Calculated properties

Crystal  Symmetry  Functional  Beryllium–oxygen distance for the 3 closest oxygen neighbors [Å]  Force constant k of the Be–O stretch (3 nearest O atoms) [eV/Å²]  d(Be–O) for the 4th nearest O atom [Å]  Be–O stretching force constant for the 4th nearest O atom [eV/Å²]
wurtzite beryllium oxide  P6<sub>3</sub>mc  hybrid DFT (HSE06)  1.64  5.5  1.65  5.1